| crystal | system | theory | remark | Bader charge of the attacked Mg [e] | Bader charge of the leaving O [e] | Bader charge of the molecule's Cl [e] | Bader charge of the transferred H [e] |
|---|---|---|---|---|---|---|---|
| MgSiO₃ (amorphous) | reaction Mg-O + HCl → Mg-Cl + H-O of one molecule with one Mg-O bond, at one 1.92 Å bond picked as typical, with the attacked Mg bonded to 6 O, and the leaving O to 1 Si and 2 Mg at angles of 127° and 128° to the bond, in the product | r²SCAN+rVV10 | a learned potential made the glass; other bonds change too; the molecule falls apart with no barrier | 1.70 | -1.52 | -0.82 | 0.65 |